First-principles data

At the r2SCAN level, a neutral vacant P site in CaMnNiP₂ in No. 119 (25-atom cell, from the pure elements) (remark: doubtful: it relaxed to a cell whose proportions differ from the given one's by over 8%) shows a formation energy of 1.17 eV.
At the SevenNet-l3i5+D3(BJ) (machine-learned potential) level, a neutral Ga self-interstitial in Ga₂Al₂P₃As in No. 6 (32-atom cell, from the pure elements) shows a formation energy of 2.33 eV.
At the PET-OMAD-S (machine-learned potential) level, a neutral Ti vacancy in Ti6PtAu in Pm-3 (32-atom cell, from the pure elements) shows a formation energy of 2.31 eV.
At the MS0 level, a neutral vacant Zr site (site 1 of 3) in Zr₅Ru₆Al in No. 71 (24-atom cell, from the pure elements) (remark: doubtful: it includes the strain energy of another functional's geometry) shows a formation energy of 5.36 eV.
According to PBEsol, a neutral vacant Sn site (6-fold site) in Pt₃Sn₄ in No. 166 (28-atom cell, Sn-rich) has a formation energy of 2.58 eV.
According to PBEsol, a neutral vacant Si site (next to 4 Ga, 1 Si and 5 W) in W₂GaSi₃ in No. 99 (24-atom cell, from the pure elements) has a formation energy of 3.13 eV.
According to PET-OMat-S (machine-learned potential), a neutral Ni vacancy in CaPdNiAl5 in Imm2 (32-atom cell, from the pure elements) has a formation energy of 1.84 eV.
According to MS0, a neutral Ni vacancy (6-fold site) in CeNi4B in P6/mmm (36-atom cell, from the pure elements) (remark: doubtful: it includes the strain energy of another functional's geometry) has a formation energy of 1.27 eV.
At the r2SCAN level, a neutral vacant Au site (8-fold site) in Sr₂Au₃Ga₄Bi in No. 115 (30-atom cell, from the pure elements) shows a formation energy of 0.49 eV.
At the HSE06 level, a neutral vacant Ga site (site 2 of 3) in Ba₂Zn₃Ga₄Sn in No. 115 (30-atom cell, from the pure elements) (remark: doubtful: it includes the strain energy of another functional's geometry) shows a formation energy of 0.93 eV.
At the PBEsol level, a neutral Ca self-interstitial in Ba₃CaRu₂O₉ in No. 194 (30-atom cell, from the pure elements) (remark: not the ground state) shows a formation energy of -0.58 eV.
At the AM05 level, a neutral Si vacancy (site 2 of 2) in B3Si in Imma (32-atom cell, B-rich) (remark: doubtful: it includes the strain energy of another functional's geometry) shows a formation energy of 3.51 eV.